rock-salt HfC in Fm-3m, No. 225, (110) plane strained biaxially by -0.5% / optB88-vdW / electronic density of states near the Fermi level (within about 0.2 eV) 0.140 states/eV per atom / elastic strain energy 1.040 meV/atom / average of the two in-plane principal stresses (tension taken as positive) -2.927 GPa
WMo5 in C2/m, No. 12 / PBEsol / electronic density of states near the Fermi level (within about 0.2 eV) 0.577 states/eV per atom
Co4GeSi3 in P21, No. 4 / SevenNet-l3i5 (machine-learned potential) / atomic volume 11.3 Å^3/atom
AuBiS2 in P3m1, No. 156, at the lattice parameters of AuBiSe2 / PBEsol (remark: doubtful) / average distance from the S site to its first coordination shell 2.705 angstrom
Ga3AsSb2 in Imm2 / PBE / atomic volume 27.8 Å^3/atom
Pt3Ni3Sn2 in P-4m2, -2.4% uniaxial strain along [110] / r²SCAN / calculated VBM–CBM gap 0.00 eV
TiCd in P4/nmm, No. 129 / WC / electronic density of states near the Fermi level (within about 0.2 eV) 0.616 states/eV per atom / average band velocity magnitude at EF 3.572 10⁵ m/s
KYF4 in R-3m, No. 166, +4.5% [0001]/[1-100] shear strain / LDA (VWN) / calculated lowest direct bandgap 6.757 eV